{"compound": "CF2CCHCCF adsorbate on the aluminum-terminated (001) face of θ-CuAl2", "method": "r²SCAN+rVV10//rev-vdW-DF2", "remark": "the same calculation in rev-vdW-DF2 missed its lab check on binding energies", "ΔG of adsorption at 200 °C and a pressure of 10 Pa, harmonic adsorbate model [eV]": -3.23, "ΔG of adsorption at 300 °C and a pressure of 10 Pa, harmonic adsorbate model [eV]": -2.91, "ΔG of adsorption at 400 °C and a pressure of 10 Pa, harmonic adsorbate model [eV]": -2.58}
{"compound": "amorphous InZnO_x (In/Zn = 1/2)", "system": "O atom (neighbours Zn at 1.96 Å (which has 4 O), In at 2.07 Å (4 O), In at 2.12 Å (6 O), Zn at 2.49 Å (4 O); 2.58 Å from the defect) at interstitial H (charge -1; as H on metal; nearest metals Zn at 1.7 Å, Zn at 1.8 Å, In at 2.1 Å, Zn at 3.1 Å and Zn at 3.7 Å)", "method": "r2SCAN meta-GGA", "remark": "not checked against measurements; a learned potential made the glass; usually not the lowest form at this charge; without the cell's charged background, about 0.2 eV higher per unit of positive charge; with the core hole its sign may differ", "ΔE_B(O 1s, initial state) with respect to the pristine-film O average [eV]": -0.06, "initial-state oxygen 1s core-electron binding energy minus that of the same atom without the defect [eV]": -0.82}
{"compound": "Sb substituting for Si at the Σ11 (113)[1-10] symmetric tilt grain boundary in fluorite NiSi2", "system": "substituting for Si 1.3 Å from the boundary plane, one solute atom per 0.72 nm²", "method": "r2SCAN meta-GGA", "remark": "not checked against measurements", "segregation energy E_seg (zero: solute substituting in bulk NiSi2, negative: bound) [eV]": -0.96}
{"compound": "methyl-terminated amorphous SiO2 with residual OH (2.8 Si-CH3 and 1.4 OH per nm²), a model of SiOCH", "system": "reaction Ru(tmm)(CO)3 → Ru(tmm)(CO)2* + CO (Ru(tmm)(CO)3 = tricarbonyl(trimethylenemethane)ruthenium) at a full inhibitor layer of bis(dimethylamino)dimethylsilane (bound by SiMe2(NMe2)2 + H* → SiC4H12N* + C2H7N; 0.7 per nm²), at a gas pressure of 10 Pa, in a 1.45 nm² simulation cell", "method": "transition-state theory on HSE06-D3(BJ)//r²SCAN+rVV10", "remark": "not checked against measurements; from a constrained structure, not a true saddle; one patch of a glass that a learned potential made; the constraint may raise the top; the slab may have a lower form; with estimated vibrations", "base-10 logarithm of the per-site net rate in s⁻¹ at 150 °C, assuming no competing reactions": -27.5, "base-10 logarithm of the per-site net rate in s⁻¹ at 250 °C, assuming no competing reactions": -22.3, "base-10 logarithm of the per-site net rate in s⁻¹ at 350 °C, assuming no competing reactions": -18.8}
{"compound": "beta-Si3N4", "space_group": "P63/m, hexagonal", "system": "Mn_Si, -2 charge state with 5 unpaired e⁻", "method": "DFT (PBEsol)", "remark": "its small supercell probably lowers the symmetry", "manganese–nitrogen distance for the 2 closest nitrogen neighbors [Å]": 1.95, "Mn–N stretching force constant for the 2 nearest N neighbors [eV/Å²]": 10.6, "3rd to 4th shortest Mn–N interatomic distance [Å]": 1.96, "radial force constant per pair for the 3rd to 4th shortest Mn–N distances [eV/Å²]": 9.5}
{"compound": "single iodine atom substituted into the rhodium lattice 4.3 Å beneath the (111) face", "method": "rev-vdW-DF2", "signed vertical distance of I above the clean slab's top atoms [Å]": -4.30, "deviation of the iodine atom from the regular lattice position [Å]": 0.04, "shortest I–Rh distance [Å]": 2.73, "I Bader charge [e]": 0.35, "maximum relaxation distance of any host atom [Å]": 0.14}
{"compound": "C", "space_group": "Fd-3m, cubic", "system": "three-layer twin on (111), both interfaces combined", "method": "r2SCAN meta-GGA", "dilatation normal to the fault plane [Å]": 0.056}
{"compound": "isolated neutral Be–Pd atom pair", "system": "best candidate found for the electronic ground state", "method": "scalar-relativistic r²SCAN", "energy difference ΔE between the second-lowest and lowest electronic configurations found at a separation of 0.125 Å [eV]": 0.48, "energy difference ΔE between the second-lowest and lowest electronic configurations found at a separation of 0.15 Å [eV]": 0.43, "energy difference ΔE between the second-lowest and lowest electronic configurations found at a separation of 0.2 Å [eV]": 0.27, "energy difference ΔE between the second-lowest and lowest electronic configurations found at a separation of 0.25 Å [eV]": 0.68, "energy difference ΔE between the second-lowest and lowest electronic configurations found at a separation of 0.5 Å [eV]": 0.93, "energy difference ΔE between the second-lowest and lowest electronic configurations found at a separation of 0.6 Å [eV]": 0.75}
{"compound": "reaction ZrBr4(g) + e⁻ → ZrBr3⁺(g) + Br(g) + 2e⁻", "method": "B2GP-PLYP-D3(BJ)//ωB97X-D3(BJ)", "remark": "not checked against measurements", "0 K thermochemical limit for the reaction [eV]": 11.92}
{"compound": "cyclo[C(C(C)(CH2))CHCHC(CH2)CHCH](ads) + O(ads) → cyclo[C(C(C)(CH))CHCHC(CH2)CHCH](ads) + OH(ads) on Ru(0001)", "method": "harmonic transition-state theory on optB88-vdW//rev-vdW-DF2", "remark": "the same calculation in rev-vdW-DF2 missed its lab check on barriers", "log10 of the forward rate constant in s⁻¹ at 200 °C, per site at unit coverages": -4.5, "log10 of the forward rate constant in s⁻¹ at 300 °C, per site at unit coverages": -1.4, "log10 of the forward rate constant in s⁻¹ at 400 °C, per site at unit coverages": 0.8, "log10 of the reverse rate constant in s⁻¹ at 300 °C, per site at unit coverages": 6.3}
{"compound": "H-containing amorphous SiBCN (8 at.% H, simulated as Si28B24N54C8H10)", "system": "reaction Si-C + HF → Si-F + H-C of one molecule with one Si-C bond, bare network before the molecule enters, at one typical 1.9 Å bond between the target Si center with 3 N and 1 C ligands and a leaving C connected to 2 B and 2 Si at 99, 107 and 119 degrees to that bond", "method": "r²SCAN+rVV10", "remark": "the glass is a bond-switching model", "q_Bader(attacked Si) [e]": 3.00, "partial charge (Bader) on the leaving C [e]": -2.74}
{"compound": "wurtzite ZnO with 50% Mg on the cation sublattice", "system": "(0001) thin film under 0% biaxial strain, one quasirandom Zn24Mg24O48 supercell, monodomain state", "method": "r²SCAN+rVV10", "clamped-ion piezoelectric stress constant e33 [C/m2]": -0.39, "relaxed-ion minus clamped-ion piezoelectric constant e33 [C/m2]": 1.93, "clamped-ion elastic modulus C33 [GPa]": 283}
{"compound": "dissociative electron ionisation of an isolated CoF molecule into Co⁺, neutral F and 2 outgoing electrons", "method": "r²SCAN-D4//ωB97X-D3(BJ)", "remark": "not checked against measurements; a ground state's spin is unsure", "0 K thermochemical limit for the reaction [eV]": 12.67}
{"compound": "interstitial H in amorphous In-Zn oxide (In:Zn = 5:1)", "system": "174-atom sample no. 3", "method": "DD-PBE0", "remark": "a learned potential made the glass; not checked against measurements", "depth of the (+1/-1) level below the conduction band edge with each charge state at its most stable site and only the hydride counted at -1 [eV]": -0.97, "E_C − ε(+1/-1) with each charge state at its lowest-energy site [eV]": -0.20}
{"compound": "TS2 (Si–Ge hydrolysis by H2O, SiGe model cluster Si(GeH3)2(OH)-GeH3, aqueous phase)", "system": "3 further explicit waters, in pure water, associative path; at this point: H transfer", "method": "B3LYP-D4/C-PCM", "Si-Ge bond distance (bond to the leaving group) [Å]": 2.639, "imag. freq. (abs. value) [cm-1]": 367}
{"compound": "reaction TiBr4(g) + 1/2 Si2Cl6(g) + 7/2 H2(g) → TiSi(s) + 4 HBr(g) + 3 HCl(g)", "method": "rev-vdW-DF2", "remark": "this method missed its lab check, putting depositions too far uphill", "ΔE_el for the reaction [eV]": 5.50, "Δ_rG at 200 °C, p_i = 1 bar for every gas [eV]": 4.04, "Δ_rG at 300 °C, p_i = 1 bar for every gas [eV]": 3.75, "Δ_rG at 400 °C, p_i = 1 bar for every gas [eV]": 3.46}
{"compound": "isolated neutral I–Lu atom pair", "system": "lowest electronic state found, classical scattering, repulsive part of the potential, vs. center-of-mass energy", "method": "scalar-relativistic CCSD(T)", "remark": "not checked against measurements", "momentum-transport cross section for collisions at 100 eV [Å²]": 5.90, "momentum-transport cross section for collisions at 300 eV [Å²]": 3.71}
{"compound": "bare Mo(110)", "system": "surface Mo atom (bonded to 10 Mo, and to Cl of the adsorbate; level with the adsorbate-free surface's top heavy atom; one of 7 alike) beside the adsorbed product of the step TiCl3* → TiCl2* + Cl* (earlier: TiCl4 dissociates at its bond to Cl), coverage 0.89 per nm²", "method": "r²SCAN ΔSCF on r²SCAN+rVV10 geometries", "remark": "its lab check passed, but had no case like this; the product may have lower forms", "Mo 3d5/2 core-electron binding energy (CEBE) from E_F on a scale anchored to one measured line [eV]": 227.71, "binding energy offset of the molybdenum 3d5/2 photoemission peak from the substrate's own peak [eV]": -0.19, "Mo 3d5/2 initial-state shift vs. the substrate line [eV]": -0.03, "final-state (screening) contribution to the Mo 3d5/2 binding energy shift from the substrate line [eV]": -0.16}
{"compound": "anatase TiO2 with 4 Mg for Ti and 8 Ta for Ti in 12 formula units", "system": "lowest arrangement found, stress-free, space group P-1", "method": "r²SCAN+rVV10", "remark": "not checked against measurements", "oxygen character of the valence-band-edge states": 0.95, "tantalum character of the valence-band-edge states": 0.05, "fractional contribution of tantalum to the conduction band edge": 0.84, "fractional contribution of oxygen to the conduction band edge": 0.15}
{"compound": "ZnInGaO4", "space_group": "R3m", "system": "B on Ga's site, ordered model, charge +2, B relaxed off the site", "method": "r2SCAN meta-GGA", "closest B···O contact distance among O atoms adjacent to B or to its site before relaxation [Å]": 1.46, "B–O bond-stretching force constant (closest O atom among the neighbours of B and of its original site) [eV/Å²]": 11.8, "B–O distance for the 2nd nearest O atom among the neighbors of B and of its initial site [Å]": 1.51, "spring constant for stretching between boron and the 2nd closest oxygen atom adjacent to it or to its initial position [eV/Å²]": 9.9, "boron–oxygen separation for the 3rd to 4th closest O atoms in the combined coordination environment of B and its starting site [Å]": 1.52, "k_stretch(B–O) for the 3rd–4th closest O to B among those adjacent to it or to its initial site [eV/Å²]": 4.6}
{"compound": "16-cation-layer free-standing (210) slab of NaCl-type MgO (Fm-3m)", "system": "2×1 slab, coverage of 2 H2O per 39 Å² on each face", "method": "r²SCAN+rVV10", "remark": "not checked against measurements", "average cation Bader charge in cation layer 1 from the surface (averaged over both surfaces) [e]": 1.67, "average cation Bader charge in cation layer 2 from the surface (averaged over both surfaces) [e]": 1.68, "average cation Bader charge in cation layer 3 from the surface (averaged over both surfaces) [e]": 1.67, "average cation Bader charge in cation layer 4 from the surface (averaged over both surfaces) [e]": 1.67, "average cation Bader charge in cation layer 5 from the surface (averaged over both surfaces) [e]": 1.67, "average cation Bader charge in cation layer 6 from the surface (averaged over both surfaces) [e]": 1.67}
{"compound": "dissociative electron attachment to gas-phase B2Cl4 yielding BCl2BCl⁻ + Cl", "system": "parent molecule: diboron tetrachloride", "method": "CCSD(T)//ωB97X-D3(BJ)", "remark": "not checked against measurements; a ground state's spin is unsure", "0 K thermochemical limit for the reaction [eV]": 3.16}
{"compound": "wurtzite AlN", "space_group": "P63mc", "system": "Se on N's site, charge +1, no free-carrier scattering, 1e20 defects/cm³", "method": "r²SCAN + T-matrix and Boltzmann transport", "remark": "this method missed its lab check on dopants that give free carriers", "mean phonon-defect scattering rate τ⁻¹ at 2 THz from the mass perturbation V_M alone [ns⁻¹]": 0.79, "mean phonon-defect scattering rate τ⁻¹ at 3 THz from the mass perturbation V_M alone [ns⁻¹]": 5.5, "mean phonon-defect scattering rate τ⁻¹ at 4 THz from the mass perturbation V_M alone [ns⁻¹]": 29, "mean phonon-defect scattering rate τ⁻¹ at 6 THz from the mass perturbation V_M alone [ns⁻¹]": 200, "mean phonon-defect scattering rate τ⁻¹ at 8 THz from the mass perturbation V_M alone [ns⁻¹]": 60, "mean phonon-defect scattering rate τ⁻¹ at 12 THz from the mass perturbation V_M alone [ns⁻¹]": 88}
{"compound": "gaseous CF3COF", "system": "name: trifluoroacetyl fluoride", "method": "ωB97X-D3(BJ)", "zero-point vibrational energy (ZPVE) [eV]": 0.725, "smallest harmonic wavenumber [cm-1]": 52, "highest harmonic frequency ω_max [cm-1]": 1980}